First-principles data

## amorphous SiO2 with 4.1 OH/nm², reaction O-H* + HfCp(NMe2)3 → O-Hf(C5H5)(NMe2)2* + HNMe2 (HfCp(NMe2)3 = (cyclopentadienyl)tris(dimethylamido)hafnium) at a full inhibitor layer of butanoic acid (bound by nPrCOOH + OH* → C4H7O2* + H2O; 3.4 per nm²), less one molecule per cell,, 1.45 nm² supercell
HSE06-D3(BJ)//r2SCAN+rVV10 results
remark: not checked against measurements; one patch of a glass that a learned potential made; the separated products may be too high; the slab has a lower form
reaction energy (from the separated reactants to the separated products): -1.75 eV

## H-transfer step from adsorbed CH3CHOH to the Ru(0001) surface, CH3CHOH* → CH3CHO* + H*
optB88-vdW//rev-vdW-DF2 results
remark: not checked against measurements
reaction energy (each species adsorbed separately): -0.54 eV

## the reaction CH3NHCH2* → CH3NHCH* + H* on W(110)
RPBE//rev-vdW-DF2 results
remark: not checked against measurements
reaction energy (each species adsorbed separately): -0.42 eV

## organosilicate glass (SiCOH) with 25% of the bridging O atoms replaced by CH2 (Si32C16O48H32 supercell), reaction Si-C + HF → Si-F + H-C of one molecule with one Si-C bond, for one representative 1.86 Å Si–C bond, attacked Si coordinated by 2 O and 2 C, leaving C by 2 H and 2 Si, at 108°, 110° and 118° to the breaking bond
r2SCAN on r2SCAN+rVV10 geometries results
remark: the same calculation in r2SCAN+rVV10 missed its lab check on reaction energies; the glass is a bond-switching model
reaction energy (from the free gas and the empty glass, negative if favourable): -0.74 eV